Calculated properties

| compound | space group | functional | result |
|---|---|---|---|
| As4BaCaMg4 | Cmmm | CAM-B3LYP | calculated smallest valence-to-conduction band gap at the same k-point 3.701 eV; median optical transition energy E_med 6.671 eV |
| C2H6Cl5TaSe | Cmc21 | HSE06+D3(BJ) | calculated smallest valence-to-conduction band gap at the same k-point 3.246 eV; hole eff. mass (directional harmonic avg.) 3.997 m_0 |